Computed values

Crystal & Space group & Theory & Remark & Energy of mixing from LaAgZnGa2 and LaAgHgGa2 in the I-4m2 structure [meV/atom] \\
\hline
orthorhombic Ag2 Ga4 Hg1 La2 Zn1 & C222 & PBEsol+D3(BJ) & doubtful: it includes the strain energy of another functional's geometry & -2.721 \\